Simulation summary

Within r²SCAN, a Ga atom (bonded to 5 O at 1.85 to 2.03 Å) (the lower in coupling of 2 such) in InGaZnO4 quenched into the amorphous state at 270 K ps⁻¹ (defect-free, melt-quenched sample 3) (remark: such values missed their lab check; a learned potential made the glass) is found to have a quadrupole interaction constant C_Q of the ⁷¹Ga nucleus of -18.2 MHz and an EFG asymmetry parameter η of 0.19.